Simulation summary

Formula, Space group, Case, Method, Remark, Result
PbSb, Fm-3m, -, MS2, "doubtful: the k-mesh, or the interpolation on it, may be too coarse", density of states within about 0.2 eV of the Fermi level 0.612 states/eV per atom; mean Fermi velocity 12.44 10⁵ m/s
BaCu3O4, "Cmmm, No. 65", +3% biaxial strain parallel to (001), WC, -, density of states within about 0.2 eV of the Fermi level 0.399 states/eV per atom
AlB3N2P2, "P3m1, No. 156", -, MS2, -, density of states within about 0.2 eV of the Fermi level 0.226 states/eV per atom
CdVSb2, "R3m, No. 160", -, GGA-PBEsol, -, density of states within about 0.2 eV of the Fermi level 0.876 states/eV per atom; mean Fermi velocity 2.756 10⁵ m/s; spin polarisation near the Fermi level 22.44 %; largest spin moment on one atom 1.771 μB
Au2InSn, "P4/mmm, No. 123", -, WC, doubtful, density of states within about 0.2 eV of the Fermi level 0.338 states/eV per atom
Ga4NAs3, Cmmm, -, GGA-PBEsol, -, density of states within about 0.2 eV of the Fermi level 0.448 states/eV per atom
rock-salt MoC, -, -, AM05, -, density of states within about 0.2 eV of the Fermi level 0.611 states/eV per atom
AgCuIn2, "Pmm2, No. 25", -, r2SCAN meta-GGA, -, density of states within about 0.2 eV of the Fermi level 0.286 states/eV per atom; mean Fermi velocity 9.570 10⁵ m/s
CsCl-type RuSi, -, shear strain of +2.4% between the [001] and [110] directions, r2SCAN meta-GGA, doubtful, density of states within about 0.2 eV of the Fermi level 0.102 states/eV per atom
CsCl-type LaHg, "Pm-3m, No. 221", "ε_biax = +3% in the (001) plane, all other strains zero", r2SCAN+D4, -, "density of states within about 0.2 eV of the Fermi level 1.452 states/eV per atom; mean Fermi velocity 2.891 10⁵ m/s; energy relative to the unstrained cell 18.57 meV/atom; mean in-plane stress, positive in tension 3.200 GPa"
TaGa3, "I4/mmm, No. 139", P = 3 GPa, GGA-PBE, -, "density of states within about 0.2 eV of the Fermi level 0.195 states/eV per atom; resistivity times mean free path, ρλ (mean over directions) 38.31 10⁻¹⁶ Ω m²; resistivity times mean free path, ρλ (along c) 33.20 10⁻¹⁶ Ω m²"
SbVS4, "P3m1, No. 156", -, DFT-LDA, -, density of states within about 0.2 eV of the Fermi level 0.526 states/eV per atom; spin polarisation near the Fermi level 35.27 %; largest spin moment on one atom 0.948 μB
MnCo3PtNi3, "P-4m2, No. 115", -, TPSS, -, density of states within about 0.2 eV of the Fermi level 1.294 states/eV per atom; spin polarisation near the Fermi level -30.91 %; largest spin moment on one atom 2.876 μB
Mo3CrN4, "P-6m2, No. 187", +0.8% biaxial strain parallel to (0001), r2SCAN+SOC, -, "density of states within about 0.2 eV of the Fermi level 0.516 states/eV per atom; energy relative to the unstrained cell 2.695 meV/atom; mean in-plane stress, positive in tension 5.462 GPa"
Mn2SeTe, "P-6m2, No. 187", -, PW91, doubtful, density of states within about 0.2 eV of the Fermi level 0.081 states/eV per atom
TaMoN2, "P-3m1, No. 164", -, GGA-PBEsol, -, density of states within about 0.2 eV of the Fermi level 0.383 states/eV per atom; mean Fermi velocity 6.292 10⁵ m/s